Simulation summary

Within PBEsol ΔSCF on r2SCAN+rVV10 geometries, a C atom (bonded to 2 H, O and C) of intact adsorbed EtOH on amorphous HfO2 with 6.7 F per nm² (coverage 0.84 per nm²) (remark: not checked against measurements; one small patch, and a learned potential made the glass; the surface is metastable, as it has a lower form; a bond of the surface opens) is found to have a core-level C 1s binding-energy shift (relative to C bonded to 2 H, O and C in gaseous EtOH) of 0.15 eV. the reaction CH3CH2OH* → CH3CHOH* + H* on Ir(111) precovered with 1.9 (MeCp) per nm² (1.61 nm² cell) was studied in r2SCAN+rVV10//rev-vdW-DF2 (remark: the same calculation in rev-vdW-DF2 missed its lab check on clean surfaces' barriers; it binds differently on the clean surface; the clean surface's cell may differ in width), where its energy of the transition state less that on the clean surface, both relative to the gas equals 0.15 eV. An N atom (bonded to 2 C and Hf, and to Ru of the surface; one of 2 alike) of intact adsorbed Hf(NEtMe)4 on (2×2)-O/Ru(0001) (0.25 ML, hcp hollow) (0.57 nm⁻² coverage) was studied in RPBE ΔSCF on r2SCAN+rVV10 geometries (remark: not checked against measurements), where its core-level N 1s binding-energy shift (relative to N bonded to 2 C and Hf in gaseous Hf(NEtMe)4, after adding the adsorbate-free surface's work function) equals 0.31 eV. oxygen atom transfer between Co(CO)₂(NO) and N₂O to give CoO(CO)₂(NO) and N₂ in the gas phase was studied in PW6B95-D3(BJ) on a saddle from the learned potential OrbMol-v2 (remark: not checked against measurements; DFT didn't confirm this saddle; spin-contaminated; a far lower saddle may exist), where its transition-state electronic energy relative to the separated reactants (singlet path, step 1 of 2) equals 179.6 kJ/mol. the reaction Rh(EtCp)(chd)* → Rh(EtCp)* + chd* on Rh(211) precovered with 11.2 H per nm² (1.78 nm² cell, chd: 1,3-cyclohexadiene) was studied in r2SCAN+rVV10//rev-vdW-DF2 (remark: the same calculation in rev-vdW-DF2 missed its lab check on clean surfaces' barriers; the slab's lower magnetic state isn't used), where its energy of the transition state relative to the gas-phase reactant equals -3.45 eV and its energy of the transition state less that on the clean surface, both relative to the gas equals 0.64 eV. Within LAK on r2SCAN geometries, an O atom (bonded to 2 In and 1 Ga; 3.39 Å from the defect) at an O vacancy (charge +2; the missing O was bonded to 2 In and 2 Zn; nearest metals In at 2.3 Å, In at 2.5 Å, Zn at 2.5 Å, Zn at 2.7 Å and Zn at 2.8 Å) in amorphous InGaZnO_x (In/Ga/Zn molar ratio 5/1/3) (remark: such values missed their lab check; a learned potential made the glass; includes a lasting rearrangement of the glass) is found to have a quadrupole coupling C_Q of ¹⁷O of 3.74 MHz. S on Si's site next to a vacancy of Si in 3C-SiC (F-43m) (in the lowest form on its migration path) was studied in HSE (remark: not checked against measurements), where its relaxation volume (charge +1, Fermi level at the valence band top) equals -9.4 Å³ and its relaxation volume (charge +1, Fermi level at the conduction band bottom) equals -9.8 Å³. C_O-Hᵢ in bixbyite In₂O₃ (spin-polarized, total moment 1 μB at charge state +2 and 0 μB at charge state +1) was studied in DD-r2SCAN (remark: it has rearranged away from the named sites; one charge is never the lowest (negative U); a lower electronic state was found; such values missed their lab check), where its relaxation energy (charge +2, from the geometry of charge +1) equals 1.05 eV, its Huang Rhys factor (charge +2, from the geometry of charge +1) equals 31, its effective phonon energy (charge +2, along the +2/+1 configuration coordinate) equals 30 meV, its relaxation energy (charge +1, from the geometry of charge +2) equals 1.10 eV, its Huang Rhys factor (charge +1, from the geometry of charge +2) equals 30 and its effective phonon energy (charge +1, along the +2/+1 configuration coordinate) equals 33 meV. Pᵢ in Ni₃Al (Pm3̄m) (lowest-energy site, P coordinated by 6 Ni, P from PH₃ with H₂ released) was studied in r²SCAN (remark: not checked against measurements; run without spin, though r2SCAN would give the crystal moments), where its solution energy (without zero-point energy) equals 0.44 eV and its solution energy (with zero-point energy) equals 0.29 eV. Tm-doped polar orthorhombic HfO₂ (Pca2₁) with Tm on 12.5% of cation sites and charge-compensating vacancies on 3.12% of O sites (stress-free, single Hf₂₈Tm₄O₆₂ special quasirandom structure, collective polarization reversal through the nonpolar tetragonal intermediate) was studied in GGA-PBEsol (remark: not checked against measurements), where its switching barrier equals 36.5 meV per formula unit, its energy of the reversed state relative to the start, with the dopants left in place equals 31.0 meV per formula unit and its spontaneous polarization (half the charge switched along c) equals 39.0 μC/cm². An O atom (bonded to 1 Ga and 3 Zn; 2.70 Å from the defect) at interstitial H (charge -1; as H on metal; nearest metals Zn at 1.6 Å, Zn at 2.0 Å, Zn at 2.7 Å, Zn at 2.9 Å and Zn at 3.0 Å) in a-GaZnO (Ga:Zn = 1:2) was studied in HSE06 on r2SCAN geometries (remark: such values missed their lab check; a learned potential made the glass; usually not the lowest form at this charge; includes a lasting rearrangement of the glass), where its quadrupole coupling C_Q of ¹⁷O equals -3.34 MHz. cation-codoped polar orthorhombic Hf₀.₅Zr₀.₅O₂ containing Sc (12.5% of cation sites) and W (6.25% of cation sites) (unstressed, disorder represented by a single Hf₁₃Zr₁₃Sc₄W₂O₆₄ quasirandom cell) was studied in HSE (remark: not checked against measurements), where its lattice constant a equals 5.263 Å, its lattice constant b equals 5.029 Å and its lattice constant c equals 5.062 Å. Ga_Al-V_Al in α-Al₂O₃ (charge -2, spin 1/2, about C1 symmetry, nucleus: Al with 6 O at 1.90 to 1.94 Å, part of the defect, 3.79 Å from the atom with the most spin) was studied in PBEsol on HSE06 geometries (remark: the isotropic part lacks core polarization), where its isotropic ²⁷Al hyperfine coupling a equals -0.72 MHz and its axial ²⁷Al hyperfine coupling b (A∥ = a + 2b) equals 0.26 MHz. acetylacetone (enol) adsorbed on bare β-Si3N4(10-10) (coverage 0.76 per nm², reacted: split into C5H7O2 (on Si) and H (on N), 1 O-H bond opened) was studied in RPBE-D3//r2SCAN+rVV10 (remark: not checked against measurements; other products may be lower), where its reactive adsorption energy from the gas (negative if exothermic) equals -5.17 eV. Within ωB97M-V/SMD//B3LYP-D4, the first transition state in the aqueous cleavage of the Si-Si bond of SiF-Si at a corner of a ten-atom cage cut from silicon and capped with H, as on a (111) face (a cluster model of silicon) by NH2O⁻ (3 further explicit waters, etchant at 1 mol/L, associative path; at this point: Si-O forms) is found to have a Si-Si Wiberg bond order (bond to the leaving group) of 0.96, an intrinsic atomic orbital charge on the central Si of 0.60 e, an intrinsic atomic orbital charge on the leaving Si of 0.22 e and a Si-O Wiberg bond order (forming bond) of 0.07. Hg on Ga's site in zinc-blende GaP (F-43m) (charge 0, spin 1/2, about Cs symmetry, nucleus: P with 3 Ga at 2.32 to 2.35 Å and 1 Hg at 2.48 Å, 4.05 Å from the atom with the most spin, mean of 2 alike) was studied in PBEsol on HSE06 geometries (remark: probably depends on the cell's size; sensitive to the k-mesh; the isotropic part lacks core polarization; in a test radical the isotropic part was over 25% off the all-electron value), where its isotropic ³¹P hyperfine coupling a equals 9.70 MHz and its axial ³¹P hyperfine coupling b (A∥ = a + 2b) equals 16.0 MHz. A Zn atom (bonded to 4 O; 3.99 Å from the defect) (the lower in coupling of 2 such) at an O vacancy with one H 3.0 Å away (charge -1; as H on metal; the missing O was bonded to 1 In and 3 Zn; the metals nearest to the vacant site are Zn at 1.4 Å, Zn at 1.5 Å, In at 2.1 Å, Zn at 2.5 Å and Zn at 3.2 Å) in a-InZnO (In:Zn = 1:3) was studied in r²SCAN (remark: such values missed their lab check; a learned potential made the glass; it may ionize in a larger cell; metals trap two of the electrons, and in HSE06 such forms are almost never as stable as charge +1), where its quadrupole coupling C_Q of ⁶⁷Zn equals -12.8 MHz and its field-gradient asymmetry η equals 0.65. (CH₃)₃CNH₂ adsorbed on CH₂CHCH₂-precovered Mo(110) with 2.7 CH₂CHCH₂ per nm² (surface cell area 1.12 nm²) was studied in RPBE//rev-vdW-DF2 (remark: the same calculation in rev-vdW-DF2 missed its lab check on clean surfaces), where its adsorption energy (negative if bound) equals 0.35 eV and its change in adsorption energy from the clean surface (positive if weaker) equals 0.71 eV. Within rev-vdW-DF2, an ordered monolayer of the thiol C11H24OS (R-SH → RS* + ½ H2, R = 11-hydroxyundecyl) on clean Ag(111) (2-molecule cell, 3.97 molecules/nm²) (remark: this kind of calculation missed its lab check; without the metal adatoms that real thiolates bind; such tilts were far too large) is found to have a mean tilt of the tails from the surface normal of 48 degrees. atomic C on the Si-terminated C49-TiSi2(021) surface (axes a < c < b, 1.2 C atoms/nm², most stable site) was studied in rev-vdW-DF2 (remark: the real surface would probably be partly covered by its own adatoms), where its vibrational frequency of C in the fixed host (lowest of three modes) equals 316 cm⁻¹, its vibrational frequency of C in the fixed host (middle of three modes) equals 360 cm⁻¹ and its vibrational frequency of C in the fixed host (highest of three modes) equals 917 cm⁻¹. the aqueous cleavage of the Sn-O bond of Sn(OH)-OSnOH (a cluster model of SnO) by water (3 further explicit waters, in pure water, hydrolysis) was studied in LC-ωPBE-D3(BJ)/SMD//B3LYP-D4 (remark: this method missed its lab check; the change with temperature is unreliable; rough, as its top isn't a saddle; the metal has fewer neighbors than in many solids, so may react far more easily than its film; the metal may hold too few waters; ωB97M-V's barriers on metals are below measured ones; forms with a further bridge, which can be much lower, were left out), where its log10 of the Eyring rate per bond in s⁻¹ (80 °C, in pure water) equals 9.8 and its log10 of the Eyring rate per bond in s⁻¹ (160 °C, in pure water) equals 10.5. Within r²SCAN, a single O atom inserted into amorphous MoN (single-cell value, site of lowest energy, neighbors Mo (2.11 Å), Mo (2.12 Å), Mo (2.12 Å), Mo (2.15 Å)) (remark: a most stable site has a host atom moved to another place, and a lower one may have been missed; a learned potential made the glass) is found to have a vibrational frequency of O in the fixed host (lowest of three modes) of 393 cm⁻¹, a vibrational frequency of O in the fixed host (middle of three modes) of 458 cm⁻¹ and a vibrational frequency of O in the fixed host (highest of three modes) of 515 cm⁻¹. the gas-phase protonolysis WO₂Cl₂ + CH₃C(O)OH → WO₂(CH₃C(O)O)Cl + HCl was studied in ωB97M-V//ωB97X-D3(BJ) (remark: this method missed its lab check on transition metals' reaction enthalpies), where its reaction enthalpy at 298 K equals -4.4 kJ/mol, its Gibbs energy of reaction at 100 °C and 1 bar equals 6.4 kJ/mol, its Gibbs energy of reaction at 200 °C and 1 bar equals 9.7 kJ/mol, its Gibbs energy of reaction at 300 °C and 1 bar equals 12.9 kJ/mol and its Gibbs energy of reaction at 400 °C and 1 bar equals 16.0 kJ/mol. Within rev-vdW-DF2, Si₂H₆* + F* → SiH₃SiH₂* + HF* on Si-terminated tetragonal WSi₂(112) at a precoverage of 14.5 F/nm² (surface cell area 1.24 nm²) (remark: this method missed its lab check on clean surfaces' barriers; the surface itself rearranges; the layer rearranges into a lower form than its reference; the layer has a lower arrangement that the search missed; the layer rearranges into a higher form than its reference, and a lower one may exist; may include a further rebuilding of the surface) is found to have an activation barrier from the separately adsorbed reactants of 2.42 eV. a Si vacancy near the Al₂O₃/Si(001) interface (on the Si side, 8.6 Å from interface 1 (Al₂O₃ on the top (001) face of Si), site with 4 Si nearest neighbors) was studied in HSE (remark: one site in one model; a nearby site is lower; a lower state of another sort isn't counted; the defect moves or rebonds away from this site; this method missed its lab check), where its effective correlation energy U (charge 0) equals 0.48 eV and its effective correlation energy U (charge -1) equals 0.39 eV. The reaction Si-O + NH3 → Si-NH2 + H-O of one molecule with one Si-O bond in densified a-SiO₂ (one site picked for a low-lying product, d(Si–O) = 1.63 Å, ∠Si–O–Si = 138°, attacked Si bound to 4 O, leaving O to 2 Si) was studied in r2SCAN+rVV10 (remark: the glass is a bond-switching model; other bonds change too), where its zero-point correction to the energy of the molecule beside the bond before it reacts (relative to the free gas and the empty glass) equals 0.19 eV and its zero-point correction to the reaction energy (from the free gas and the empty glass) equals 0.16 eV. The reaction GeH3* → GeH2* + H* (decomposition of an adsorbed fragment; the group's H moves to a surface Si atom that is three or more bonds from its site, and its Ge atom bonds to a surface Si atom that is bonded to its site) at the two atoms of one dimer (Si-GeH3 and Si-H) on otherwise clean Si (001)-2×1 surface with −1.5% in-plane lattice strain (2.29 nm² surface cell) was studied in rev-vdW-DF2//r2SCAN+rVV10 (remark: not checked against measurements), where its reaction energy (to the product, at the best site found) equals -0.95 eV. Within LAK with a full core hole on r2SCAN geometries, an O atom (neighbours Ga at 1.82 Å (which has 4 O), Ga at 1.89 Å (4 O), Ga at 2.12 Å (5 O); 2.59 Å from the defect) at an O vacancy (charge 0; the missing O was bonded to 3 Ga; nearest metals Ga at 1.4 Å, Ga at 1.7 Å, Ga at 2.1 Å, Ga at 3.1 Å and Ga at 3.6 Å) in amorphous In-Ga oxide (In:Ga = 1:5) (remark: such values missed their lab check; a learned potential made the glass) is found to have a shift of the onset of the O K-edge absorption (relative to the same atom without the defect) of -1.38 eV and a shift of the centroid of the O K-edge absorption (relative to the same atom without the defect) of -0.01 eV. Within PBEsol on r2SCAN geometries, Mg substituting for Ni in amorphous Ni₅₀Zr₅₀ (mean value over the sites sampled) (remark: not checked against measurements; a learned potential made the glass; only 2 sites gave a value) is found to have a substitution energy (against bulk Mg and bulk Ni) of 1.96 eV. near-interface Ga dangling bond (N3 backbonds) + NH₂, Si₃N₄ on polar Al₀.₂₅Ga₀.₇₅N (0.6 Å from interface 1 on the Al₀.₂₅Ga₀.₇₅N side, metal-face Al₀.₂₅Ga₀.₇₅N(0001) in contact with Si₃N₄) was studied in TASK (remark: one site in one model; one charge is only metastable; the glass itself may hold the carrier; a lower structure may be missing; the passivant also bonds to other atoms; the carrier is trapped on other atoms nearby; its depth differs with its charge; the same calculation in HSE06 missed its lab check), where its transition level above valence band of Al0.25Ga0.75N (+2/+1) equals -0.01 eV. Within HSE, N_O-V_La in rhombohedral perovskite LaAlO₃ (most favourable atomic arrangement for each defect charge) (remark: rough, as the host's stress is far from linear; the supercell may bias an open shell's anisotropy; its two charges lie on unlike sites or axes; it may have changed its form; not checked against measurements) is found to have a transition level above the valence band top at +1% strain under uniaxial stress along [100] in the most favourable orientation (+2/+1) of 1.409 eV. An O atom (neighbours In at 2.18 Å (which has 5 O), In at 2.23 Å (4 O), In at 2.23 Å (5 O), In at 2.25 Å (6 O); 2.77 Å from the defect) at an O vacancy holding one H (charge 0; as H on metal; the missing O was bonded to 2 In and 1 Zn; nearest metals In at 1.9 Å, In at 2.1 Å, Zn at 2.1 Å, Ga at 3.3 Å and Zn at 3.4 Å) in a-InGaZnO₄ model prepared by cooling at 3 K/ps was studied in LAK on r2SCAN geometries (remark: a learned potential made the glass; it may ionize in a larger cell; this form is never the stable one in HSE06), where its net s spin on the atom (in its PAW sphere) equals 0.015 electrons and its net p spin on the atom (in its PAW sphere) equals 0.072 electrons.